{"compound": "orthorhombic Hf0.5Zr0.5O2(100) on amorphous SiO2", "system": "Zr atom (bonded to 6 O at 1.97 to 2.25 Å; 2.4 Å from the defect's centre; 1.1 Å into the orthorhombic Hf0.5Zr0.5O2 from the interface) at an O vacancy (charge +2; 0.3 Å into the orthorhombic Hf0.5Zr0.5O2 from the interface) in a stack", "method": "PBEsol ΔSCF on HSE06 geometries", "remark": "atoms' shifts narrowly missed their lab check; one small model of the interface; the alloy is an ordered stand-in; includes a wider rearrangement of the stack; atoms move off their sites; the defect has rebonded away from its first site", "E_B(Zr 3d, with defect) − E_B(Zr 3d, same atom without defect) [eV]": 0.29, "Zr 3d core-level shift in the initial-state approximation, with respect to the same atom in the absence of the defect [eV]": 0.26, "final-state term of ΔE_B(Zr 3d) relative to the same atom in the defect-free model [eV]": 0.03}
{"compound": "α-quartz silicon(IV) oxide", "space_group": "P3221, No. 154", "system": "Hf-on-Si substitution paired with a vacant O site, charge -1, spin 1/2, about C1 symmetry, nucleus: O with 2 Si at 1.59 to 1.68 Å, 3.87 Å from the atom with the most spin", "method": "HSE06", "remark": "a lower, rearranged state exists", "isotropic ¹⁷O hyperfine constant A_iso [MHz]": -9.35, "¹⁷O anisotropic hfi parameter (A∥ − a)/2 [MHz]": -2.63, "¹⁷O quadrupole coupling constant [MHz]": -4.87, "EFG asymmetry parameter η": 0.35, "spin-up minus spin-down electron count in the atom's Voronoi cell [electrons]": 0.023, "PAW-sphere s spin population of the atom [electrons]": 0.001}
{"compound": "amorphous HfO2 with 6.7 OH per nm²", "system": "isopropanol adsorbed, 1.19 nm² cell", "method": "r2SCAN+rVV10", "remark": "one patch of a glass that a learned potential made", "shortest distance from the molecule's O to the surface's Hf [Å]": 2.39, "shortest distance from the molecule's H to the surface's O [Å]": 2.10, "total Bader charge of the adsorbed molecule [e]": 0.01}
{"compound": "SiI2* → SiI* + I* step on the Si-terminated RhSi(011) slab (MnP prototype, axes b < a < c)", "method": "r2SCAN+rVV10//rev-vdW-DF2", "remark": "the same calculation in rev-vdW-DF2 missed its lab check", "intrinsic activation energy of the surface step, from the adsorbed reactant [eV]": 0.33, "transition-state energy relative to the gas-phase reactant [eV]": -3.06}
{"compound": "P21/c ZrO2 with 6.25% of the cations replaced by Sc, charge-balanced by O vacancies at 1.56% site concentration", "system": "clamped to the polar phase's (001) plane at -3% biaxial strain, in its own lowest orientation, one quasi-random Zr30Sc2O63 cell", "method": "LDA", "remark": "not checked against measurements", "shortest lattice parameter of the pseudocubic cell [Å]": 4.865, "median of the three pseudocubic lattice parameters [Å]": 5.045, "longest edge of the pseudocubic cell [Å]": 5.371}
{"compound": "single gas-phase pair of neutral H and Cd atoms", "system": "lowest electronic state found, relative to the separate atoms", "method": "scalar-relativistic ωB97M-V", "remark": "not checked against measurements", "interaction potential at an internuclear distance of 0.25 Å [eV]": 633.2, "interaction potential at an internuclear distance of 0.3 Å [eV]": 431.8, "interaction potential at an internuclear distance of 0.35 Å [eV]": 300.4, "interaction potential at an internuclear distance of 0.4 Å [eV]": 212.1, "interaction potential at an internuclear distance of 0.45 Å [eV]": 152.1, "interaction potential at an internuclear distance of 0.5 Å [eV]": 110.8}
{"compound": "In-Ga-Zn oxide (amorphous, 2:1:1 metal atomic ratio)", "system": "Ga atom (bonded to 4 O; 3.08 Å from the defect) at interstitial H (charge +1; as a hydroxyl; nearest metals In at 2.6 Å, In at 2.8 Å, In at 2.8 Å, In at 3.0 Å and Ga at 3.1 Å)", "method": "HSE06 on r2SCAN geometries", "remark": "such values missed their lab check; a learned potential made the glass", "⁷¹Ga quadrupole coupling constant (C_Q) [MHz]": 21.1}
{"compound": "gas-phase dissociative ionization e⁻ + YCp → Y⁺ + Cp + 2 e⁻", "method": "CCSD(T)//ωB97X-D3(BJ)", "remark": "not checked against measurements; a ground state's spin is unsure", "E_th (thermochemical, 0 K) [eV]": 10.37}
{"compound": "beta-Ga2O3", "space_group": "C2/m", "system": "F on O's site next to a vacancy of O, in its lowest form at each charge", "method": "HSE06", "remark": "the pair may not be bound; its two charges lie on unlike sites or axes; not checked against measurements", "charge-state transition level (1+/3+) referenced to the VBM [eV]": 2.27, "pressure coefficient of the (+3/+1) transition level relative to the valence band maximum [meV/GPa]": -21, "∂(E_CBM − ε(+3/+1))/∂P [meV/GPa]": 67}
{"compound": "reaction Me-amd* → CH3NC(CH3)NCH2* + H* on Al/Sc-terminated Al3Sc(111)", "system": "Me-amd: N,N'-dimethylacetamidinate", "method": "harmonic transition-state theory on rev-vdW-DF2", "remark": "this method missed its lab check on barriers", "log10 k_f(200 °C) in s⁻¹": 3.5, "log10 k_f(300 °C) in s⁻¹": 5.1, "log10 k_f(400 °C) in s⁻¹": 6.3, "common logarithm of the rate constant of the back reaction in s⁻¹ per site, at 300 °C and unit coverages": 2.8}
{"compound": "monoclinic P21/c phase of ZrO2 with 3.12% uncompensated vacancies on the O sublattice", "system": "stress-free, Zr32O62 cell", "method": "r2SCAN+rVV10", "mean Z* of Zr [e]": 5.21, "mean Z* of O [e]": -2.69}
{"compound": "the reaction Mo(PF3)5* → Mo(PF3)4* + PF3* on Si-terminated tetragonal MoSi2(112)", "method": "r2SCAN+rVV10//rev-vdW-DF2", "remark": "the same calculation in rev-vdW-DF2 missed its lab check", "intrinsic activation energy of the surface step, from the adsorbed reactant [eV]": 1.44}
{"compound": "a-LuSi", "system": "melt-quenched", "method": "r2SCAN on PBEsol geometries", "remark": "a learned potential made the glass", "electronic DOS N(ε_F) per atom [states/(eV atom)]": 0.47, "energy above the Cmcm crystal [eV/atom]": 0.268}
{"compound": "CHCHCH* → C2H2* + CH* on N/Ti-terminated TiN(100)", "method": "optB88-vdW//rev-vdW-DF2", "remark": "the same calculation in rev-vdW-DF2 missed its lab check", "intrinsic activation energy of the surface step, from the adsorbed reactant [eV]": 1.96}
{"compound": "AlHCl(a) → AlH(a) + Cl(a) on the Ru(0001) facet", "method": "rev-vdW-DF2", "remark": "this method puts whole depositions too far uphill", "ΔE_rxn (species adsorbed separately) [eV]": 0.22}
{"compound": "(114)/[1-10] symmetric tilt GB of β-Sn", "method": "PBEsol", "remark": "the same calculation in r2SCAN missed its lab check; a lower structure may exist; may depend on the cell's size; sensitive to the k-points", "σ_GB (grain boundary energy) [J/m2]": 0.256}
{"compound": "H-saturated Si(111) (one H bonded to each top Si atom) after 2.6 HF per nm² have been adsorbed", "system": "1.15 nm² cell", "method": "r2SCAN+rVV10", "remark": "a rebuilt layer, which a real surface needn't reach; from a provisional projection", "average ICOHP of the H-Si bonds for added H coordinated to 1 Si [eV]": -6.22, "mean H-Si bond order (ICOBI) for added H bonded to 1 Si": 0.93}
{"compound": "gaseous MoCl2", "system": "name: molybdenum dichloride", "method": "ωB97M-V without VV10//ωB97X-D3(BJ)", "molecular dipole moment [D]": 2.71}
{"compound": "clean (111) surface of copper", "system": "reaction SiMe2(tBu)(NMe2) → C8H20NSi* + H* (by C-H scission; SiMe2(tBu)(NMe2) = (tert-butyl)(dimethylamino)dimethylsilane), 0.88 nm² cell", "method": "r2SCAN+rVV10", "C–H separation at the saddle point for the bond that breaks [Å]": 2.12, "lower bound on the imaginary frequency of the transition state [cm⁻¹]": 47, "zero-point energy difference between the transition state and the separated reactants [eV]": -0.16}
{"compound": "breakdown of Si(CH3)2(OH) already adsorbed on molybdenum (110) into Si(CH3)(OH)* and CH3*", "method": "rev-vdW-DF2", "remark": "not checked against measurements", "ΔE_rxn (species adsorbed separately) [eV]": -0.37}
{"compound": "antipolar orthorhombic (Pbca) HfO2 doped with 6.25 cat.% Ti", "system": "clamped to the polar phase's (111) plane at -3% biaxial strain, in its own lowest orientation, one quasi-random Hf30Ti2O64 cell", "method": "r2SCAN+rVV10", "volume per cation site [Å³]": 31.53, "average in-plane stress (positive = tensile, negative = compressive) [GPa]": -13.2}
{"compound": "La-substituted Si site in an a-SiO2 stack with TaN(001) electrodes on both sides and 4.0 more O per square nanometre", "system": "3.7 Å from the electrode's outer plane at interface 1, in the amorphous SiO2, at a site bonded to 4 O, 8.0×10¹³ per cm²", "method": "HSE06", "remark": "one site in one model; includes another atom's leaving its site; a hybrid's energy for a metal is a doubtful reference; not checked against measurements", "formation energy at the electrode's Fermi level (against double hcp La and Si) [eV]": -2.44}
{"compound": "low-density amorphous InGaZnO4 (5.24 g/cm³)", "system": "O atom (neighbours Ga at 1.87 Å (which has 4 O), Ga at 1.88 Å (3 O), In at 2.12 Å (5 O); 3.14 Å from the defect) at an O vacancy holding one H (charge 0; as H on metal; the missing O was bonded to 1 Ga and 2 Zn; nearest metals Ga at 1.8 Å, Zn at 1.9 Å, Zn at 2.1 Å, Zn at 2.8 Å and Zn at 3.8 Å)", "method": "LAK on r2SCAN geometries", "remark": "not checked against measurements; a learned potential made the glass; it may ionize in a larger cell; this form is never the stable one in HSE06", "¹⁷O isotropic hfcc [MHz]": -42.6, "smallest-magnitude principal value of the ¹⁷O hyperfine tensor [MHz]": -37.6, "¹⁷O HFC tensor principal value of intermediate magnitude [MHz]": -37.8, "largest-magnitude ¹⁷O A-tensor principal component [MHz]": -52.4}
{"compound": "a bilayer of α-In2Se3-type Ga2Se3 (fourfold side down) in AbBcA CbBaC stacking", "system": "sites lettered from the bottom, anions in capitals", "method": "optB86b-vdW", "remark": "not checked against measurements; rough, as the gap is nearly or fully closed", "electrostatic potential difference (vacuum above minus vacuum below) [mV]": -2036.1, "ω_shear (rigid layers) [cm⁻¹]": 12.7, "layer-breathing phonon frequency with the layers treated as rigid [cm⁻¹]": 22.6}